Calculated properties

- WHfS₄ [P6̄m2], in the WVS₄ lattice: r2SCAN meta-GGA calculated VBM–CBM gap 0.00 eV
- rock-salt TiN [Fm-3m]: DFT-LDA DOS near EF (about ±0.2 eV) 0.396 states/eV per atom, avg. Fermi velocity vF 7.392 10⁵ m/s